DFT results

Compound; Symmetry; Theory; Volume per atom [Å³/atom]
L12 AuAg3; Pm-3m; PBE; 18